Simulation summary

We ran r2SCAN meta-GGA on tetragonal Be₃Co₄Ta (No. 123) and found that its calculated density is 9.21 g/cm³, its energy relative to the most stable decomposition products is 9 meV/atom, its cohesive energy (E_coh) is 4.98 eV atom⁻¹ and its N(E_F) is 0.27 per eV per atom.
When C14H9N2Cl (P21) is calculated with HSE06 hybrid DFT, the computed electronic band gap is 3.30 eV.
We ran derived from G0W0@HSE06 on BiGaSe3 (P21/m) and found that its ΔE_g (G₀W₀ − HSE06) is 0.30 eV.
When cubic InNTi₃ (No. 221) is calculated with r2SCAN meta-GGA, the net spin moment is 0.00 Bohr magnetons per atom.
We ran r2SCAN meta-GGA on epsilon-titanium monoxide and found that its mean linear thermal expansion coefficient at 300 K within the full quasi-harmonic approximation (r2SCAN) is 6.9 ×10⁻⁶ K⁻¹ and its r²SCAN fraction of the positive part of CTE(300 K) compensated by modes with γ_i < 0 is 0.00 %. Experimentally, TiO (cubic NaCl type, Fm-3m) has a linear thermal expansion coefficient of 7.6 10⁻⁶/K.
We ran r2SCAN meta-GGA on double perovskite Ca₂NiO₆W and found that its E_form is -2.63 eV atom⁻¹.
We ran r2SCAN meta-GGA on orthorhombic Mn₃Zn₁₁ (No. 71) (remark: the magnetic order is undecided) and found that its largest site-resolved magnetic moment is 3.87 μ_B, its spontaneous magnetization is 0.00 T, its unsigned degree of spin polarisation at E_F is 0.00 % and its energy gain of the FM state over the most stable alternative spin configuration is -5 meV per magnetic atom.
When forsterite (magnesium orthosilicate) is calculated with diffusion Monte Carlo on cohesion (with LDA's fixed nodes), the E_coh (DMC) is 5.81 eV atom⁻¹.
We ran r²SCAN+U on orthorhombic O₄TiV₂ (No. 74) and found that its largest site-resolved magnetic moment is 2.09 μ_B, its spontaneous magnetization is 0.45 T and its energy gain of the FM state over the most stable alternative spin configuration is -43 meV per magnetic atom.
We ran r2SCAN meta-GGA on tetragonal NiP₂Y (No. 119) and found that its bulk modulus is 128 GPa.
When rhombohedral Hf₃O₁₃Pb₃SrTe (No. 160) (no spin) is calculated with r2SCAN meta-GGA, the bulk modulus is 117 GPa.
When tetragonal PPdRh (No. 129) is calculated with r2SCAN meta-GGA, the net spin moment is 0.00 Bohr magnetons per atom.
When orthorhombic TlY (No. 63) (no spin) is calculated with r2SCAN meta-GGA, the calculated density is 8.57 g/cm³ and the N(E_F) is 0.749 per eV per atom.
We ran r2SCAN meta-GGA on monoclinic Na₂P (No. 12) and found that its E_form is -0.43 eV atom⁻¹.
When orthorhombic AuCsTe (No. 51) is calculated with DD-RSH-CAM with spin-orbit coupling, the computed electronic band gap is 2.23 eV.
When cubic Fe₇Rh (No. 229) is calculated with r2SCAN meta-GGA, the calculated density is 8.43 g/cm³, the energy relative to the most stable decomposition products is 7 meV/atom, the cohesive energy (E_coh) is 4.84 eV atom⁻¹ and the N(E_F) is 0.75 per eV per atom.
When tetragonal CdNi₂O₄ (No. 141) is calculated with r²SCAN+U, the E_form is -1.06 eV atom⁻¹.
When tetragonal ordered Mg₀.₂₅Cd₀.₅Zn₀.₂₅Te (No. 82) is calculated with HSE06+D3, the computed minimum direct band gap is 2.28 eV, the computed fundamental gap including spin–orbit effects is 1.98 eV, the calculated density is 5.43 g/cm³ and the energy relative to the most stable decomposition products is 22 meV/atom.
We ran r²SCAN+rVV10 on orthorhombic AgCd₂GaS₄ (No. 31) and found that its E_form is -0.70 eV atom⁻¹.
We ran r2SCAN meta-GGA on orthorhombic BeMgSe₂ (No. 33) and found that its calculated density is 3.71 g/cm³, its energy relative to the most stable decomposition products is 39 meV/atom and its cohesive energy (E_coh) is 3.81 eV atom⁻¹.
We ran DFT (PBEsol) on ZrCu2P2 (P-3m1) and found that its calculated density is 6.20 g/cm³, its energy relative to the most stable decomposition products is -36 meV/atom and its N(E_F) is 0.14 per eV per atom.
When the (101) surface of HfZrSb (Pnma) is calculated with r2SCAN meta-GGA, the γ_surf is 1.40 J/m².
We ran HSE06 hybrid DFT on trigonal MnS₆Ti₂ (No. 164) and found that its computed electronic band gap is 0.69 eV.
We ran r²SCAN+U on angelellite (As₂Fe₄O₁₁) and found that its shear modulus G is 66 GPa and its E-modulus is 169 GPa.